{"compound": "bond scission of adsorbed Co(PF3)2 that gives Co(PF3)* and PF3* on the Si-terminated (111) surface of CoSi2", "method": "RPBE//rev-vdW-DF2", "remark": "this method puts whole depositions too far uphill", "reaction energy relative to isolated adsorbed species, without coadsorbate interactions [eV]": -0.87}
{"compound": "gas-phase (CF3CO)2O fragmenting into CF3C(O)OC(O)CF2 and atomic fluorine", "system": "parent molecule: trifluoroacetic anhydride", "method": "r2SCAN-D4//ωB97X-D3(BJ)", "remark": "not checked against measurements", "bond dissociation energy at 0 K [eV]": 4.68}
{"compound": "a free-standing (-111) film of 6 cation layers cut from monoclinic (P21/c) HfO2", "system": "bare, doped with 1 N for O and 1 F for O per 44 Å² cell, dopants in the middle layers", "method": "r2SCAN on r2SCAN+rVV10 geometries", "remark": "not checked against measurements", "solution energy (taking up HF and NH3 and giving off H2O) [eV per N]": 1.781, "absolute change in vacuum-level offset upon doping [eV]": 0.13}
{"compound": "bare (100)-oriented copper surface", "system": "ordered monolayer of the phosphonic acid C6H7O3P (R-PO(OH)2 → RPO3* + H2, R = phenyl), surface density 4.51 molecules per nm², 2 in each cell", "method": "rev-vdW-DF2", "remark": "not checked against measurements", "reaction energy per molecule relative to the uncoated surface and gas-phase molecules (negative = favorable) [eV]": -1.33, "area-normalised energy of reaction between the uncoated substrate and the vapour (negative when exothermic) [eV/nm²]": -6.0, "bare-substrate work function [eV]": 4.81}
{"compound": "alpha-quartz SiO2", "space_group": "P3221", "system": "Al on Si's site next to N on O's site, charge +1, spin 1/2, about C1 symmetry, nucleus: Si with 4 O at 1.58 to 1.73 Å, 2.84 Å from the atom with the most spin", "method": "DD-PBE0 on HSE06 geometries", "remark": "the isotropic part lacks core polarization", "isotropic hyperfine constant a(²⁹Si) [MHz]": 9.29, "²⁹Si anisotropic HFCC A_aniso (A∥ = A_iso + 2A_aniso) [MHz]": -0.46}
{"compound": "gas-phase ion-pair formation e⁻ + MoO2EtCl → MoO2Cl⁻ + C2H5⁺ + e⁻", "method": "ωB97M-V//ωB97X-D3(BJ)", "remark": "not checked against measurements; unsure, as CCSD(T) disagrees; a ground state's spin is unsure", "thermochemical reaction threshold ΔE(0 K) [eV]": 8.21}
{"compound": "Ru(EtCp)2 adsorbed on hydroxylated α-Al2O3(0001), with 15.3 bridging OH per nm²", "system": "coverage 0.73 per nm², intact", "method": "rev-vdW-DF2//r2SCAN+rVV10", "remark": "not checked against measurements", "adsorption energy (negative if bound) [eV]": -0.89}
{"compound": "perovskite SrTiO3 with 1 La for Sr and 1 Sc for Ti in 8 formula units", "system": "one quasi-random cell, stress-free, space group R3, pseudocubic axes a ≤ b ≤ c", "method": "PBEsol", "remark": "not checked against measurements; the cell is polar, so this may be a frozen ferroelectric's response; omits the quantum motion that keeps real SrTiO3 non-polar; includes local shifts around the defects", "ionic dipole moment per unit volume from formal charges [μC cm⁻²]": 16.6}
{"compound": "bilayer WS2 (0° twist, sliding from AbA BcB to AbA CaC)", "system": "strain: -2% biaxial, stacking order: bottom → top, anions: uppercase", "method": "optB86b-vdW", "remark": "not checked against measurements; sensitive to the choice of valence shells", "shear domain wall energy γ_DW from the Frenkel-Kontorova model [eV/nm]": 1.003, "Frenkel-Kontorova tensile soliton energy [eV/nm]": 1.590, "Frenkel–Kontorova soliton width for a tensile wall [nm]": 7.42}
{"compound": "amorphous Si3N4 surface with 4.3 NH2 nm⁻² and 4.3 NH nm⁻²", "system": "reaction C4H7O2* + H* → nPrCOOH at a full inhibitor layer of butanoic acid (bound by nPrCOOH + NH2* → C4H7O2* + NH3; 4.3 per nm²), lateral cell area: 1.16 nm²", "method": "HSE06-D3(BJ)//r2SCAN+rVV10", "remark": "r2SCAN+rVV10 missed its lab check on layers' densities and losses; a higher saddle may lie on the way; its edge-sharing tetrahedra may be unusually reactive; one patch of a glass that a learned potential made; the slab has a lower form", "activation energy (E_act) [eV]": 2.72}
{"compound": "4H-SiC", "system": "F substitutional on C, k configuration on the C sublattice, M(q = +2) = 1 μ_B, M(q = +1) = 0 μ_B", "method": "HISS", "remark": "one charge is never the lowest (negative U); this method missed its lab check", "E(2+/+) - E_VBM [eV]": 1.34, "E_CBM - E(2+/+) [eV]": 2.34}
{"compound": "hydroxylated (-111) surface of monoclinic ZrO2, with 4.5 bridging OH groups per nm²", "system": "inhibitor layer of trimethoxy(propyl)silane (bound by Si(nPr)(OMe)3 + H* → SiC5H13O2* + CH4O), lateral cell area: 1.33 nm²", "method": "rev-vdW-DF2//r2SCAN+rVV10", "remark": "r2SCAN+rVV10 missed its lab check on layers' densities and losses; sensitive to the site", "areal density at saturation (limit: no sites left, or further molecules bound more than 1.0 eV less strongly than the first) [molecules per nm²]": 2.3}
{"compound": "reaction [Au(H2O)4]³⁺ + Cl⁻ ⇌ [AuCl(H2O)3]²⁺ + H2O in aqueous solution", "method": "ωB97M-V/SMD//B3LYP-D4 with no outer waters", "remark": "this method missed its lab check; the method's mean absolute error on like measurements is 8.1 log units", "log10 K_assoc at T = 25 °C": 27.2, "standard reaction free energy ΔG° at 25 °C [kJ/mol]": -155.5}
{"compound": "the reaction Mo(PF3)* → Mo* + PF3* on Si-terminated tetragonal MoSi2(112)", "method": "r2SCAN+rVV10//rev-vdW-DF2", "remark": "the same calculation in rev-vdW-DF2 missed its lab check", "energy barrier for the surface reaction from the adsorbed initial state [eV]": 1.59}
{"compound": "gas-phase reaction [TaCl5]2 → 2 TaCl5", "method": "a collision-limit estimate on CCSD(T)//PBE0-D3(BJ)", "remark": "not checked against measurements", "log10 of the upper-bound first-order rate constant (s⁻¹) in the high-pressure limit at 200 °C": 11.5, "log10 of the upper-bound first-order rate constant (s⁻¹) in the high-pressure limit at 300 °C": 12.8}
{"compound": "reaction CoI(CO)(g) + e⁻ → Co(CO)⁺(g) + I(g) + 2e⁻", "method": "r2SCAN-D4//ωB97X-D3(BJ)", "remark": "not checked against measurements", "thermochemical reaction threshold ΔE(0 K) [eV]": 10.74}
{"compound": "the reaction cyclo[C(CC)CHCH(O)CHCH]* → CHCHCH(O)CHCCC* on Ru(10-11)", "method": "optB88-vdW//rev-vdW-DF2", "remark": "the same calculation in rev-vdW-DF2 missed its lab check", "energy barrier for the surface reaction from the adsorbed initial state [eV]": 1.17}
{"compound": "InAs (F-43m) with Si on 6.25% of the In sites (1.1×10²¹ cm⁻³)", "system": "periodic array of neutral dopants, at the undoped r2SCAN+rVV10 lattice, no spin-orbit coupling", "method": "r2SCAN", "remark": "not checked against measurements", "electron–dopant scattering potential (rms matrix element × cell volume) for states 1.03 Å⁻¹ apart and 1.19 eV from the band edge [eV Å³]": 56}
{"compound": "elementary step RuCl4* + AlH3* → AlH3Cl* + RuCl3* on Al-terminated RuAl(100)", "method": "harmonic transition-state theory on rev-vdW-DF2", "remark": "this method missed its lab check on barriers; a bond is so stretched that an adsorbate may be little more than its pieces", "log10 of the site-normalized backward rate constant in s⁻¹ at unit coverages, 300 °C": 1.3}
{"compound": "clean Si0.25Ge0.75(001)-(2×1) strained to Si (−3.0%)", "system": "reaction GeH4(g) → GeH3* + H* (dissociative adsorption) at the two atoms of one dimer (bare Si and bare Si), 2.36 nm² slab cell", "method": "r2SCAN+rVV10", "remark": "one random arrangement of the alloy; other bonds change too; the saddle covers only part of the step", "zero-point vibrational contribution to the activation energy out of the adsorbed precursor state [eV]": -0.07, "zero-point energy correction to the transition-state energy relative to the separated reactants [eV]": -0.04}
{"compound": "an extra Mo atom in amorphous AlN", "system": "charge +2, Fermi level at mid-gap, mean over cells' lowest sites", "method": "HSE06 on r2SCAN geometries", "remark": "not checked against measurements; a learned potential made the glass", "solution energy relative to a free Mo atom [eV]": -2.21}
{"compound": "AlN in the wurtzite structure with 25% Mg and 25% Zr cation substitution and sequential dopant filling of adjacent basal planes", "system": "single-domain configuration, supercell of Al24Mg12Zr12N48, σ_ij = 0 for all components", "method": "HSE06", "remark": "not checked against measurements", "C11 [GPa]": 271, "C12 [GPa]": 111, "C13 [GPa]": 117, "C33 [GPa]": 231, "C44 [GPa]": 64}
{"compound": "rutile-structured TiO2 with Ti-site co-substitution of 1 Sc and 1 Ta per 8-f.u. supercell", "system": "energetically most favorable arrangement found, stress-free monoclinic cell (Cm), referred to ideal rutile axes with a ≤ b", "method": "r2SCAN+rVV10", "remark": "not checked against measurements; functionals give different space groups", "lattice parameter along the a axis [Å]": 4.633, "lattice parameter b [Å]": 4.633, "c-axis lattice constant [Å]": 2.998, "volume per formula unit [Å3]": 32.17, "maximum angular distortion of the unit cell from 90° [deg]": 0.7}
{"compound": "OSG network (SiCOH) of composition Si30C10O55H30 with a third as many CH3 groups as silicon atoms", "system": "one NO molecule", "method": "r2SCAN+rVV10", "remark": "not checked against measurements; the glass is a bond-switching model; the search can miss sites where the gas takes an electron or reacts; in some cells a lower site may be missing", "E(host + gas) − E(host) − E(free gas) at the most stable site (median of 5 cells) [eV]": -0.29, "median of the minimum-energy-site solution energies of 5 cells (ZPVE included, free gas as reference, negative means bound) [eV]": -0.27}